## amorphous iron-cobalt-boron-carbon alloy (66 at.% Fe, 8 at.% Co, 17 at.% B and 9 at.% C)
r²SCAN results
remark: a learned potential made the glass; this method failed its lab check
lattice thermal conductivity at room temperature: 0.90 W/m·K

## amorphous cobalt-titanium-zirconium-hafnium alloy (61 at.% Co, 18 at.% Ti, 11 at.% Zr and 10 at.% Hf)
r²SCAN results
remark: a learned potential made the glass; this method failed its lab check
lattice thermal conductivity at room temperature: 0.65 W/m·K

## amorphous iron-cobalt-boron alloy (53 at.% Fe, 14 at.% Co and 33 at.% B)
r²SCAN results
remark: a learned potential made the glass; this method failed its lab check
lattice thermal conductivity at room temperature: 0.87 W/m·K

## amorphous cobalt-niobium alloy (87 at.% Co and 13 at.% Nb)
r²SCAN results
remark: a learned potential made the glass; some cells are partly ordered; this method failed its lab check
lattice thermal conductivity at room temperature: 0.93 W/m·K

## amorphous iron-cobalt-boron alloy (42 at.% Fe, 25 at.% Co and 33 at.% B)
r²SCAN results
remark: a learned potential made the glass; this method failed its lab check
lattice thermal conductivity at room temperature: 0.83 W/m·K

## amorphous Co58B28W9Ta5
r²SCAN results
remark: a learned potential made the glass; this method failed its lab check
lattice thermal conductivity at room temperature: 0.65 W/m·K

## amorphous cobalt-iron-phosphorus alloy (48 at.% Co, 30 at.% Fe and 22 at.% P)
r²SCAN results
remark: a learned potential made the glass; this method failed its lab check
lattice thermal conductivity at room temperature: 0.85 W/m·K

## amorphous iron-boron-phosphorus alloy (73 at.% Fe, 8 at.% B and 19 at.% P)
r²SCAN results
remark: a learned potential made the glass; this method failed its lab check
lattice thermal conductivity at room temperature: 0.84 W/m·K

## amorphous Ni82Co12P6
r²SCAN results
remark: a learned potential made the glass; some cells are partly ordered; this method failed its lab check
lattice thermal conductivity at room temperature: 1 W/m·K

## amorphous Fe74P21Ga5
r²SCAN results
remark: a learned potential made the glass; this method failed its lab check
lattice thermal conductivity at room temperature: 0.82 W/m·K

## amorphous Fe83B10Ni7
r²SCAN results
remark: a learned potential made the glass; this method failed its lab check
lattice thermal conductivity at room temperature: 0.97 W/m·K

## amorphous iron-nickel-phosphorus alloy (69 at.% Fe, 17 at.% Ni and 14 at.% P)
r²SCAN results
remark: a learned potential made the glass; some cells are partly ordered; this method failed its lab check
lattice thermal conductivity at room temperature: 0.90 W/m·K

## amorphous cobalt-boron alloy (69 at.% Co and 31 at.% B)
r²SCAN results
remark: a learned potential made the glass; this method failed its lab check
lattice thermal conductivity at room temperature: 0.92 W/m·K

## amorphous iron-silicon-boron alloy (79 at.% Fe, 9 at.% Si and 12 at.% B)
r²SCAN results
remark: a learned potential made the glass; this method failed its lab check
lattice thermal conductivity at room temperature: 0.95 W/m·K

## amorphous cobalt-nickel-boron alloy (49 at.% Co, 35 at.% Ni and 16 at.% B)
r²SCAN results
remark: a learned potential made the glass; some cells are partly ordered; this method failed its lab check
lattice thermal conductivity at room temperature: 0.97 W/m·K

## amorphous Fe73Co16B11
r²SCAN results
remark: a learned potential made the glass; this method failed its lab check
lattice thermal conductivity at room temperature: 0.97 W/m·K

## amorphous Co39B23Fe21Zr17
r²SCAN results
remark: a learned potential made the glass; this method failed its lab check
lattice thermal conductivity at room temperature: 0.70 W/m·K

## amorphous iron-copper-boron alloy (61 at.% Fe, 10 at.% Cu and 29 at.% B)
r²SCAN results
remark: a learned potential made the glass; this method failed its lab check
lattice thermal conductivity at room temperature: 0.84 W/m·K

## amorphous cobalt-iron-phosphorus alloy (51 at.% Co, 29 at.% Fe and 20 at.% P)
r²SCAN results
remark: a learned potential made the glass; this method failed its lab check
lattice thermal conductivity at room temperature: 0.88 W/m·K

## amorphous Fe55P19Co18B8
r²SCAN results
remark: a learned potential made the glass; this method failed its lab check
lattice thermal conductivity at room temperature: 0.81 W/m·K

## amorphous cobalt-gallium-boron alloy (85 at.% Co, 5 at.% Ga and 10 at.% B)
r²SCAN results
remark: a learned potential made the glass; some cells are partly ordered; this method failed its lab check
lattice thermal conductivity at room temperature: 0.98 W/m·K

## amorphous zirconium-cobalt-iron alloy (66.7 at.% Zr, 16.6 at.% Co and 16.6 at.% Fe)
r²SCAN results
remark: a learned potential made the glass; this method failed its lab check
lattice thermal conductivity at room temperature: 0.65 W/m·K

## amorphous Co47B27Fe13Hf13
r²SCAN results
remark: a learned potential made the glass; this method failed its lab check
lattice thermal conductivity at room temperature: 0.61 W/m·K

## amorphous Fe49Co27B24
r²SCAN results
remark: a learned potential made the glass; this method failed its lab check
lattice thermal conductivity at room temperature: 0.91 W/m·K

## amorphous cobalt-phosphorus alloy (83 at.% Co and 17 at.% P)
r²SCAN results
remark: a learned potential made the glass; this method failed its lab check
lattice thermal conductivity at room temperature: 0.91 W/m·K

## amorphous iron-silicon-phosphorus (59 at.% Fe, 18 at.% Si and 23 at.% P)
r²SCAN results
remark: a learned potential made the glass; this method failed its lab check
lattice thermal conductivity at room temperature: 0.78 W/m·K

## amorphous Co74Ge13Sc13
r²SCAN results
remark: a learned potential made the glass; this method failed its lab check
lattice thermal conductivity at room temperature: 0.83 W/m·K

## amorphous iron-tantalum alloy (89 at.% Fe and 11 at.% Ta)
r²SCAN results
remark: a learned potential made the glass; some cells are partly ordered; this method failed its lab check
lattice thermal conductivity at room temperature: 0.75 W/m·K

## amorphous iron-boron-phosphorus alloy (74 at.% Fe, 20 at.% B and 6 at.% P)
r²SCAN results
remark: a learned potential made the glass; this method failed its lab check
lattice thermal conductivity at room temperature: 0.95 W/m·K

## amorphous iron-boron-phosphorus alloy (71 at.% Fe, 19 at.% B and 10 at.% P)
r²SCAN results
remark: a learned potential made the glass; this method failed its lab check
lattice thermal conductivity at room temperature: 0.85 W/m·K

## amorphous cobalt-molybdenum-phosphorus alloy (71 at.% Co, 8 at.% Mo and 21 at.% P)
r²SCAN results
remark: a learned potential made the glass; this method failed its lab check
lattice thermal conductivity at room temperature: 0.82 W/m·K

## amorphous iron-silicon-boron alloy (80.2 at.% Fe, 8.6 at.% Si and 11.2 at.% B)
r²SCAN results
remark: a learned potential made the glass; this method failed its lab check
lattice thermal conductivity at room temperature: 0.91 W/m·K